formula; symmetry; case; functional; remark; result
BN in the cubic F-43m structure with 6.25% of the B atoms replaced by Zn (5.3×10²¹ cm⁻³); -; neutral dopants arranged periodically, fixed undoped r2SCAN cell, without spin-orbit interaction; LAK on r2SCAN geometries; "not checked against measurements; its carriers are neither clearly free nor bound; the valence band edge is ill-defined"; "calculated VBM-referenced mean energy of the in-gap impurity band (IB) 0.19 eV; calculated minimum energy E_min of the impurity-derived gap states (vs. VBM) -0.15 eV; calculated high-energy edge of the impurity band in the forbidden gap, measured from the top of the valence band 0.57 eV; electron filling of the in-gap dopant band 60 %; dopant (Zn) contribution to the in-gap defect band 19 %; contribution of the atoms neighboring Zn to the in-gap impurity band 41 %"
diamond cubic Si; -; gallium–gallium defect pair (Ga_Si–Ga_Si), N↑ − N↓ equivalent to 0 μB at q = 0 and 1 μB at q = -1; HISS + one-dimensional multiphonon theory with HSE06 coupling; "from an extrapolated curve; such values missed their lab check badly, and real capture can be far faster"; direct multiphonon electron capture cross-section at 300 K, charge state 0 2.4e-16 cm²
single Pb atom on freestanding 1H-phase NbS2 monolayer with two S vacancies on opposite faces at nearest sites; -; -; RPBE on rev-vdW-DF2 geometries; the same calculation in r2SCAN+rVV10 missed its lab check; "energy at the top of the pass-through barrier, relative to the atom far from the sheet -0.69 eV; ΔETS for passing through the sheet (ref. adatom on pristine sheet) 2.65 eV"
OsO4 + HI → OsO3(OH)I (addition, gas phase); -; -; ωB97M-V//ωB97X-D3(BJ); not checked against measurements; enthalpy of the singlet transition state relative to the separated reactants at 298 K 91.8 kJ/mol
w-AlN; -; titanium–beryllium defect pair (Ti_Al–Be_Al), Q = +1, S = 1/2, point group ~Cs; PBEsol on HSE06 geometries; -; "spin population summed over all Al atoms 0.02 electrons; spin population summed over all Be atoms 0.01 electrons; spin population summed over all N atoms 0.96 electrons; spin population summed over all Ti atoms 0.01 electrons"
amorphous indium-zinc oxide (1:2 In:Zn); -; "Zn atom (bonded to 4 O; 3.53 Å from the defect) at interstitial H (charge -1; as a hydroxyl; nearest metals Zn at 2.4 Å, Zn at 2.5 Å, Zn at 2.5 Å, Zn at 2.5 Å and In at 3.1 Å)"; HSE06 on r2SCAN geometries; "such values missed their lab check; a learned potential made the glass; it may ionize in a larger cell; metals trap two of the electrons, and in HSE06 such forms are almost never as stable as charge +1; includes a lasting rearrangement of the glass"; C_Q (e²qQ/h) of ⁶⁷Zn 24.8 MHz
zinc-blende SiC; -; nitrogen interstitial (N_i), N↑ − N↓ equivalent to 1 μB at q = 0 and 0 μB at q = -1; r2SCAN; "one charge would lose its carrier to a band; this method missed its lab check"; "(0/−) thermodynamic transition level above the valence band edge 1.79 eV; (0/−) thermodynamic transition level below the conduction band edge -0.07 eV"
A-La2O3; -; oxygen–silicon defect pair (O_i–Si_La), charge 0, spin 1/2, about C1 symmetry, nucleus: O with 1 O at 2.20 Å and 5 La at 2.49 to 2.84 Å, with the most spin; HSE06; this charge is never the stable one; "¹⁷O A-tensor eigenvalue of smallest magnitude -0.75 MHz; ¹⁷O A-tensor eigenvalue of intermediate magnitude -0.93 MHz; principal component of A(¹⁷O) with the largest absolute value -257 MHz; core spin-polarisation contribution to A_iso(¹⁷O) 74.9 MHz"
hydroxylated monoclinic ZrO2(-111), with 4.5 bridging OH per nm²; -; "reaction O-Ti(NMe2)3* + H2O → O-Ti(NMe2)2(OH)* + HNMe2 (co-reactant's ligand exchange; following O-H* + Ti(NMe2)4 → O-Ti(NMe2)3* + HNMe2; the grafted Ti is bonded to two O of the surface), 1.33 nm² cell"; HSE06-D3(BJ)//r2SCAN+rVV10; "not checked against measurements; includes a rearrangement after desorption"; desorption energy of the gas-phase product -0.23 eV
CH3CH2OH* → CH3CH2O* + H* on Ru(0001) precovered with 9.8 O/nm²; -; supercell area of 1.02 nm²; RPBE//rev-vdW-DF2; any barrier to entering the layer is left out; TS energy vs. gas-phase reactant 1.03 eV
Al2O3/In0.5Ga0.5As(001) stack (cation-terminated substrate); -; "O atom (bonded to 1 Al at 1.81 Å, 1 Ga at 1.97 Å and 1 In at 2.15 Å; 5.0 Å from the defect's centre; 0.2 Å into the amorphous Al2O3 from the interface) at an O vacancy (charge +2; at the interface) in a stack"; PBEsol ΔSCF on HSE06 geometries; "atoms' shifts narrowly missed their lab check; one small model of the interface; the alloy is an ordered stand-in"; core-hole relaxation contribution to the O 1s chemical shift vs. the defect-free a-Al2O3 interior average -1.46 eV
gas-phase dissociative ionization e⁻ + MoCl4(NMe2) → MoCl4 + NMe2⁺ (rearranged) + 2 e⁻; -; -; ωB97M-V//ωB97X-D3(BJ); not checked against measurements; 0 K thermochemical threshold energy 7.39 eV
fluorinated rutile GeO2(110), with 5.6 terminal F and 5.6 bridging F per nm², after replacing 0.9 O per nm² by 2 F each; -; removal of one surface atom as GeF4(g), 1.07 nm² cell; r2SCAN+rVV10; "not checked against measurements; a rebuilt layer, which a real surface needn't reach; an upper bound; sensitive to the slab's thickness"; minimum removal energy over the sites sampled, any ligands coming from the surface 3.77 eV
SiH2I2* → SiH2I* + I* on CoSi(100) (Co/Si-terminated) with 2.6 nm⁻² of preadsorbed acetylacetonate; -; 1.56 nm² cell, acac: acetylacetonate; harmonic transition-state theory on r2SCAN+rVV10//rev-vdW-DF2; "the same calculation in rev-vdW-DF2 missed its lab check on clean surfaces' barriers; the layer rearranges into a higher form than its reference, and a lower one may exist; the slab's lower magnetic state isn't used"; log10(k_rev/s⁻¹) at 300 °C, per site at unit coverages 10.2
Al3Nb; I4/mmm, #139; D0₂₂ structure, uniaxial strain normal to (001), lateral dimensions fixed; r2SCAN; -; "Nb-Al bond length (most elongated bond of this type) under a tensile strain of 0% 2.875 Å; Nb-Al bond length (most elongated bond of this type) under a tensile strain of 1.2% 2.894 Å; Nb-Al bond length (most elongated bond of this type) under a tensile strain of 3% 2.923 Å; Nb-Al bond length (most elongated bond of this type) under a tensile strain of 6% 2.972 Å; Nb-Al bond length (most elongated bond of this type) under a tensile strain of 9% 3.021 Å; Nb-Al bond length (most elongated bond of this type) under a tensile strain of 12% 3.071 Å"
the reaction Rh(MeCp)(chd)* → Rh(cyclo[CH2CHCHCHCHCH])(MeCp)* + H* on Rh(100); -; chd: 1,3-cyclohexadiene; harmonic transition-state theory on RPBE//rev-vdW-DF2; "an adsorbed state has a lower form, perhaps behind a barrier; a lower path, on which other bonds change too, may exist; the reactant is unbound in this method, so this means little"; "log10 of the rate constant of the forward reaction in s⁻¹ at 200 °C 3.8; log10 of the rate constant of the forward reaction in s⁻¹ at 300 °C 5.4; log10 of the rate constant of the forward reaction in s⁻¹ at 400 °C 6.4"